Computed values

beta-Ga2O3 (space group C2/m), Nb on Ga's site, charge +1, spin 1/2, on the Ga site with 6 O at a mean 2.00 Å, about Cs symmetry, nucleus: Ga with 6 O at 1.92 to 2.08 Å, 3.12 Å from the atom with the most spin, mean of 2 alike / r2SCAN on HSE06 geometries / quadrupole coupling eQVzz/h of ⁶⁹Ga 8.06 MHz / net spin on the atom (in its Voronoi cell) 0.015 electrons
short-circuited Ir(111)/wurtzite Al₀.₈₆B₀.₁₄N(0001)/Ir(111) capacitor, film: 8 cation layers, single domain, alloy ordering: zigzag minority-cation chains, electrodes: FCC Ir strained to film, interfaces: abrupt / PBEsol on r2SCAN+rVV10 geometries (remark: the same calculation in HSE06 missed its lab check) / electron barrier (interface that the polarization points away from) 3.04 eV / electron barrier (interface that the polarization points toward) 2.44 eV / hole barrier (interface that the polarization points away from) 1.33 eV / hole barrier (interface that the polarization points toward) 1.94 eV
RP-type layered perovskite Ba₄Ti₃O₁₀, (001) film, -2% biaxial strain, Fmm2, axes of the ideal Ruddlesden-Popper cell with a ≤ b / r2SCAN+rVV10 (remark: this method missed its lab check; functionals disagree on whether it's polar; the soft mode is very sensitive to the pseudopotentials; the cell is polar, so this may be a frozen ferroelectric's response; r2SCAN+rVV10 missed a lab check of how strain shifts anatase's soft mode) / soft-mode frequency along a 80 cm-1 / soft-mode frequency along b 80 cm-1 / soft-mode frequency along c 113 cm-1 / soft-mode share of the ionic permittivity along a 0.53 / soft-mode share of the ionic permittivity along b 0.53 / soft-mode share of the ionic permittivity along c 0.33
amorphous InGaZnO₄ bearing 6.9 OH groups per square nanometer, C atom (in C8H18N2W; bonded to N and 3 C; one of 2 alike) of the adsorbed product of the step O-H* + O-W(NtBu)2(NMe2)* → (O)2W(NtBu)2* + HNMe2 (earlier: W(NtBu)2(NMe2)2 binds at O-H and loses NMe2 as HNMe2), θ = 0.86 nm⁻² / r2SCAN+rVV10 (remark: one small patch, and a learned potential made the glass; the surface is metastable, as it has a lower form; the product may have lower forms) / bond length C-N 1.44 Å / bond length C-C 1.53 Å / height above the adsorbate-free surface's top heavy atom 2.2 Å
3C-SiC (space group No. 216), Mn dopant on a Si site, 3C polytype, charge state -1, S = 2, approximately Cs symmetry / DFT-HSE06 / net spin on all the C atoms -0.07 electrons / net spin on all the Mn atoms 3.82 electrons / net spin on all the Si atoms 0.25 electrons
W at the Σ13 (431)[-111] symmetric tilt grain boundary in fcc Cu, substituting for Cu, 3.07 solute atoms per nm² / r2SCAN + Landauer transport (remark: this method missed its lab check on pure metals' clean boundaries; may not be converged) / specific resistance added to the clean boundary's 0.836 fΩ m² / specific resistance 0.978 fΩ m² / mean electron reflection probability 53.1 % / Landauer conductance per area 0.5426 ×10¹⁵ S/m²
a single Ni adatom on monolayer WS2 under 1.5% of biaxial tension / r2SCAN+rVV10 (remark: this method missed its lab check on barriers) / hopping diffusion barrier in the easiest direction 0.934 eV
hydroxylated (101) face of α-cristobalite SiO₂ with 4.9 OH nm⁻² present as single silanols, band of the O-H stretch of weakly hydrogen-bonded OH bonded to Si (the higher in wavenumber of 2 such; 3 modes per cell) at the reacting site after the step O-SiMe3* + [AlMe2(OiPr)]2 → O-Al2Me3(OiPr)2* + SiMe4 (earlier: SiMe3(NMe2) binds at O-H and loses NMe2 as HNMe2), cell covering 1.6 square nanometres / r2SCAN+rVV10 (remark: such values missed their lab check in r2SCAN+rVV10; the product may have lower forms) / harmonic wavenumber of the band's lowest mode 3747 cm-1 / harmonic wavenumber of the band's highest mode 3760 cm-1 / harmonic wavenumber (as seen by a field normal to the surface) 3747 cm-1 / harmonic wavenumber (as seen by a field parallel to the surface) 3752 cm-1